| Formula | Symmetry | Method | Hole mass (in the ab plane) [m_e] | Hole mass (along c) [m_e] |
|---|---|---|---|---|
| Rb2AuF5 | P4/mmm | r2SCAN | 34 | 0.39 |